amorphous InGaZnO4, O atom (bonded to 2 Ga and 1 Zn; 3.66 Å from the defect) at interstitial H (charge -1; as a hydroxyl; nearest metals Ga at 2.4 Å, Ga at 2.5 Å, Zn at 2.8 Å, Ga at 2.9 Å and Ga at 3.1 Å) / r2SCAN (remark: such values missed their lab check; a learned potential made the glass; metals trap two of the electrons, and in HSE06 such forms are almost never as stable as charge +1) / ¹⁷O quadrupolar coupling constant C_Q: 5.69 MHz / η<sub>Q</sub>: 0.38
glassy In<sub>2</sub>O<sub>3</sub>, O atom (bonded to 4 In; 3.21 Å from the defect) at interstitial H (charge -1; as a hydroxyl; nearest metals In at 2.4 Å, In at 2.5 Å, In at 2.6 Å, In at 2.8 Å and In at 3.1 Å) / LAK on r2SCAN geometries (remark: such values missed their lab check; a learned potential made the glass; the structure isn't a minimum in HSE06; metals trap two of the electrons, and in HSE06 such forms are almost never as stable as charge +1; includes a lasting rearrangement of the glass) / ¹⁷O quadrupolar coupling constant C_Q: -1.52 MHz
amorphous indium gallium zinc oxide with an atomic ratio of In:Ga:Zn = 1:2:1, O atom (bonded to 1 In and 2 Ga; 3.35 Å from the defect) at an O vacancy (charge +2; the missing O was bonded to 3 Ga; nearest metals Ga at 2.5 Å, Ga at 2.7 Å, Ga at 3.3 Å, Zn at 3.3 Å and Zn at 3.4 Å) / LAK on r2SCAN geometries (remark: such values missed their lab check; a learned potential made the glass; includes a lasting rearrangement of the glass) / ¹⁷O quadrupolar coupling constant C_Q: 4.21 MHz
amorphous indium gallium zinc oxide with an atomic ratio of In:Ga:Zn = 2:1:1, O atom (bonded to 4 In; 3.54 Å from the defect) at an O vacancy holding one H (charge -1; as H on metal; the missing O was bonded to 1 In and 2 Ga; nearest metals Ga at 1.8 Å, In at 2.1 Å, Ga at 2.7 Å, In at 3.2 Å and Zn at 3.3 Å) / HSE06 on r2SCAN geometries (remark: such values missed their lab check; a learned potential made the glass; it may ionize in a larger cell; metals trap two of the electrons, and in HSE06 such forms are almost never as stable as charge +1; includes a lasting rearrangement of the glass) / ¹⁷O quadrupolar coupling constant C_Q: -2.61 MHz
amorphous indium gallium zinc oxide with an atomic ratio of In:Ga:Zn = 1:1:2, O atom (bonded to 3 In and 1 Zn; 2.99 Å from the defect) at an O vacancy holding one H (charge +1; as H on metal; the missing O was bonded to 3 In and 1 Zn; nearest metals Zn at 1.9 Å, In at 2.2 Å, In at 2.3 Å, In at 2.7 Å and Zn at 3.6 Å) / r2SCAN (remark: such values missed their lab check; a learned potential made the glass; includes a lasting rearrangement of the glass) / ¹⁷O quadrupolar coupling constant C_Q: -2.14 MHz / η<sub>Q</sub>: 0.61